Simulation summary

formula, symmetry, functional, remark, total magnetic moment per atom [μB per atom]
Li6Mg2Ta5Sb5O30, P1, r2SCAN meta-GGA, -, 0.0
In₃O₆B, P6₃/m, HSE06 hybrid DFT, -, 0.0
Na2BeF4, Cmcm, r2SCAN meta-GGA, -, 0.0
ScZr2N2S2, R-3m, rev-vdW-DF2, -, 0.0
PtCoNaO₄, P4₁22, r2SCAN meta-GGA, -, 0.0
Ag₇AsSe₂S₄, P2₁3, r2SCAN meta-GGA, -, 0.0
LiCrN2, I-42d, SCAN, -, 0.2
Cu3MoO6, Ia-3, r2SCAN+U, -, 0.0
Na₂Cu₃Se₄O₁₂, P-1, r2SCAN+U, the magnetic order is undecided, 0.0
Bi₃AsTe₃, P2₁/m, r2SCAN+rVV10, -, 0.0
AlMgSiBAs₄, I-4, r2SCAN meta-GGA, -, 0.0
Al₄Ta₁₁, P4₂/mnm, r2SCAN meta-GGA, -, 0.0